a shorted FeCAP made of (111)-oriented Pca21 Hf0.5Zr0.5O2 and Ru(0001) electrodes (6 cation planes thick, ordered alloy, hcp Ru strained to fit the film, abrupt single-domain model, polarization counted from cubic fluorite, with 1/2 N added for each outermost cation at its top interface, polarized toward the top interface, at the interface that the polarization points away from) was studied in r2SCAN+rVV10 (remark: not checked against measurements), where its surface density of contacts between the film's Hf and the electrode's Ru equals 15.5 per nm², its d_min(Hf_film–Ru_electrode) equals 2.99 angstrom and its average Hf(film)–Ru(electrode) bond length equals 3.43 angstrom.